## Ti3Mn2Fe (P4/mmm), -1.5% biaxial strain in the (001) plane
PET-OMat-S (machine-learned potential) results
strain-induced change in total energy: 6.344 meV atom⁻¹
mean in-plane normal stress in the tension-positive convention: -5.282 GPa

## CdPb₂S₃ (Immm, no. 71), +1.6% equibiaxial strain in (001)
SevenNet-l3i5 (machine-learned potential) results
strain-induced change in total energy: 3.762 meV atom⁻¹
mean in-plane normal stress in the tension-positive convention: 1.488 GPa

## Rb2AuH5 (I4mm), +2.4% biaxial strain in the (001) plane
PET-MAD-S 1.6+D3(BJ) (machine-learned potential) results
strain-induced change in total energy: 1.607 meV atom⁻¹
mean in-plane normal stress in the tension-positive convention: 0.620 GPa

## zinc-blende SiGe (F4̄3m, no. 216), +3.6% biaxial (111) strain at constant perpendicular cell length
r2SCAN results
strain-induced change in total energy: 34.00 meV atom⁻¹
mean in-plane normal stress in the tension-positive convention: 6.651 GPa

## BeCdSeTe (Pmm2), +0.5% biaxial strain in the (100) plane
optPBE-vdW results
strain-induced change in total energy: 0.354 meV atom⁻¹
mean in-plane normal stress in the tension-positive convention: 0.498 GPa

## Sc₂RuPt (P4/mmm, no. 123), +3% biaxial (100) strain at constant perpendicular cell length
SOGGA results
strain-induced change in total energy: 32.24 meV atom⁻¹
mean in-plane normal stress in the tension-positive convention: 10.01 GPa

## YInGe₂O₇ (C2, no. 5), -1% equibiaxial strain in (001)
r2SCAN+rVV10+SOC results
strain-induced change in total energy: 1.533 meV atom⁻¹
mean in-plane normal stress in the tension-positive convention: -1.868 GPa

## MgCdS₂ (P4̄m2, no. 115), -3.6% equibiaxial strain in (001)
PBEsol+D3(BJ) results
strain-induced change in total energy: 9.358 meV atom⁻¹
mean in-plane normal stress in the tension-positive convention: -1.844 GPa

## Mg₃VO₄ (P2/c, no. 13), -2.4% equibiaxial strain in (100)
PBEsol results
remark: doubtful: two programs disagree under PBEsol
strain-induced change in total energy: 12.15 meV atom⁻¹

## Ga₅P₄Sb (Imm2, no. 44), +1% equibiaxial strain in (100)
PBEsol+D3 results
strain-induced change in total energy: 2.246 meV atom⁻¹
mean in-plane normal stress in the tension-positive convention: 1.665 GPa

## B3 BeTe, [001] axis strained by +1.5%, remaining dimensions unchanged
GFN1-xTB (tight binding) results
strain-induced change in total energy: 2.135 meV atom⁻¹
uniaxial tensile stress (negative in compression): 2.104 GPa

## vacancy-ordered double perovskite Rb₂SnCl₆, uniaxially strained by -1% along [001]
MACE-MPA-0 (machine-learned potential) results
strain-induced change in total energy: 0.091 meV atom⁻¹
uniaxial tensile stress (negative in compression): -0.092 GPa

## Ag3As11 (Cm), +2% biaxial strain in the (001) plane, other dimensions held
MACE-MPA-0 (machine-learned potential) results
strain-induced change in total energy: 5.120 meV atom⁻¹

## TaVPt₆ (Cmmm, no. 65), +2.4% biaxial (001) strain at constant perpendicular cell length
PET-OMat-S (machine-learned potential) results
strain-induced change in total energy: 29.46 meV atom⁻¹
mean in-plane normal stress in the tension-positive convention: 11.93 GPa

## In₃Ga₂P₂Sb₃ (C2, no. 5), -0.8% equibiaxial strain in (010)
r2SCAN results
strain-induced change in total energy: 0.988 meV atom⁻¹
mean in-plane normal stress in the tension-positive convention: -0.701 GPa

## ZrS2Br2 (C2/m), +2% biaxial strain in the (001) plane, other dimensions held
LDA results
strain-induced change in total energy: 5.741 meV atom⁻¹
mean in-plane normal stress in the tension-positive convention: 1.815 GPa